r²SCAN run on the Ni adatom on Ni/Si-terminated δ-Ni2Si(101), ideal cut, lowest-energy termination (remark: this method missed its lab check on pure metals' adatoms; may include the magnetism of the slab's underside; uses lower magnetic states in which it wasn't relaxed) finished: energy barrier to migration parallel to [010] = 0.60 eV, Arrhenius activation energy for diffusion (formation + migration) in direction [010], stoichiometric material at 300 °C = 1.24 eV, migration energy barrier Em along [010] with respect to the path's lowest metastable configuration = 0.23 eV
RPBE//rev-vdW-DF2 run on the reaction SiH3CH3* → CH3* + SiH3* on Si-terminated Mo3Si(110) precovered with 7.4 CH3 per nm², 1.35 nm² cell (remark: the layer rearranges into a lower form than its reference; the layer has a lower arrangement that the search missed; the layer rearranges into a higher form than its reference, and a lower one may exist) finished: activation energy of the reverse reaction from the separately adsorbed products = 0.35 eV
rev-vdW-DF2 run on transition-state structure for O diffusing into the Ru(10-11) slab, O loading 15.1 atoms/nm² (10 per cell), one atom—the most weakly bound—between its preferred sites ≤ 2.15 Å and 2.15–4.3 Å deep, rest of the layer on the surface finished: maximum displacement of a substrate atom due to all O atoms in the supercell = 0.58 Å, lattice distortion energy of the host per cell, induced by all O atoms together = 4.29 eV
ωB97M-V//r2SCAN+rVV10 run on fluorine-terminated m-ZrO2(-111) with a F surface density of 18.0 nm⁻², reaction Zr* + 4 F* + 4 C2H6(g) → Zr vacancy + Zr(C2H5)4(g) + 4 HF(g) at a top Zr atom (originally bonded to 6 F; already out on the surface, 6.4 Å from its lattice site), rebuilt surface, 1.33 nm² simulation cell (remark: r2SCAN+rVV10 missed its lab check on which materials etch; the surface has many rebuilt forms, and lower ones may exist; the surface is metastable, as it has a lower form) finished: net reaction energy per atom removed = 12.72 eV